Compound & Space group & Functional & K_0 [GPa] \\
\hline
wolframite-type ScNbO₄ & P2/c & GGA-PBEsol & 174 \\